When a neutral K vacancy (site 1 of 2) in K3HfTa2O9 in P-3m1 (45-atom cell, from the pure elements) is calculated with r2SCAN, the formation enthalpy is 5.18 eV.